Simulation summary

GGA-PBEsol gives cubic NaBr [Fm-3m, cubic] (using the NaCl cell parameters) a mean nearest-neighbour distance of 2.802 Å and an average Br-site bond length (6 nearest neighbors) of 2.802 Å.
GGA-PBEsol gives 2H-SiC [P6_3mc, hexagonal] (biaxially strained by +1% in the (10-10) plane, cell otherwise fixed) a mean nearest-neighbour distance of 1.891 Å, a minimum first-shell coordination distance d_min of Si of 1.891 Å and a longest Si bond length in the first coordination shell of 1.914 Å.
GGA-PBEsol gives WMo [P21/m] (on the lattice of TiMo) a mean nearest-neighbour distance of 2.630 Å and an average W-site bond length (14 nearest neighbors) of 2.903 Å.
r²SCAN predicts that AgCu2Al [P-6m2] (on the lattice of AgCu2Sn) has a mean nearest-neighbour distance of 2.508 Å and an average Al-site bond length (6 nearest neighbors) of 2.651 Å.
GGA-PBEsol gives rhombohedral Ni3Sn2S2 [R-3m, rhombohedral] (using the Rh3Sn2S2 cell parameters) a mean nearest-neighbour distance of 2.345 Å and an average Ni-site bond length (2 nearest neighbors) of 2.171 Å.
r²SCAN predicts that trigonal TiTaC [P3m1, trigonal] (using the TiWC cell parameters) has a mean nearest-neighbour distance of 2.113 Å and an average Ta-site bond length (3 nearest neighbors) of 2.148 Å.
GGA-PBEsol gives tetragonal Sc2Co [I4/mcm, tetragonal] (using the Ta2Co cell parameters) a mean nearest-neighbour distance of 2.532 Å and an average Sc-site bond length (15 nearest neighbors) of 2.957 Å.
GGA-PBEsol predicts that cubic SbIn [Pm-3m, cubic] (using the RhIn cell parameters) has a mean nearest-neighbour distance of 2.759 Å and an average Sb-site bond length (8 nearest neighbors) of 2.759 Å.